Task: estimate the optB88-vdW//rev-vdW-DF2 result for the surface reaction H$_2$(a) → 2 H(a) on ruthenium (0001) precovered with 3.1 Me-amd per square nanometre (1.59 nm² cell, Me-amd: N,N'-dimethylacetamidinate) (remark: the same calculation in rev-vdW-DF2 missed its lab check on clean surfaces' barriers; no saddle was found on the path; the clean surface's cell may differ in width).
Answer: energy of the proposed path's top less that on the clean surface, both relative to the gas 0.17 eV

Task: estimate the rev-vdW-DF2 result for the reaction BH3* → BH2* + H* on Ir(111) precovered with 1.9 hfac per nm² (1.61 nm² cell, hfac: hexafluoroacetylacetonate) (remark: this method missed its lab check on clean surfaces' barriers; no saddle was found on the path; the clean surface's cell may differ in width; the clean surface's value is doubtful).
Answer: energy of the proposed path's top less that on the clean surface, both relative to the gas 0.27 eV

Q: What does RPBE//rev-vdW-DF2 give for surface decomposition of MoO$_2$(acac)2* to MoO(acac)2* + O* on Mo(321) bearing 7.8 H adatoms per nm² (1.67 nm² cell, acac: acetylacetonate) (remark: the barrier may be far too high, as the path may not begin at the reactant's lowest pose; the clean surface was searched harder than the layer; no saddle was found on the path)?
A: The energy of the proposed path's top less that on the clean surface, both relative to the gas is 1.71 eV.

Task: estimate the optB88-vdW//rev-vdW-DF2 result for SiH$_4$* → SiH$_3$* + H* on the Si-terminated NbSi$_2$(10-12) surface with 7.8 CH$_3$O/nm² preadsorbed (simulation cell of 1.53 nm² in the surface plane) (remark: the same calculation in rev-vdW-DF2 missed its lab check on clean surfaces' barriers; the surface itself rearranges; the layer rearranges into a higher form than its reference, and a lower one may exist; no saddle was found on the path; it binds differently on the clean surface).
Answer: energy of the proposed path's top less that on the clean surface, both relative to the gas 1.11 eV

Task: estimate the r2SCAN+rVV10//rev-vdW-DF2 result for the reaction Rh(acac)(cod)* → Rh(cod)* + acac* on Rh(211) precovered with 5.6 Al per nm² (1.78 nm² cell, acac: acetylacetonate, cod: 1,5-cyclooctadiene) (remark: the same calculation in rev-vdW-DF2 missed its lab check on clean surfaces' barriers; the clean surface was searched harder than the layer; no saddle was found on the path; the slab's lower magnetic state isn't used; the top lies below the separated reactants or products).
Answer: energy of the proposed path's top less that on the clean surface, both relative to the gas 0.20 eV